{"formula": "β-Si3N4(0001) with respective NH2 and NH surface densities of 6.0 and 6.0 nm⁻²", "case": "reaction N-H* + [Cu(iPr-amd)]2 → N-Cu2(iPr-amd)* + HiPr-amd (first ligand exchange; iPr-amd = N,N'-diisopropylacetamidinato), 1.50 nm² supercell", "xc": "r2SCAN+rVV10", "remark": "this method missed its lab check on barriers; crowded by its periodic images", "activation energy E_a measured from the adsorbed state [eV]": 0.89, "ΔE‡ relative to separated reactants [eV]": -0.46, "reverse activation energy relative to the adsorbed products [eV]": 0.22}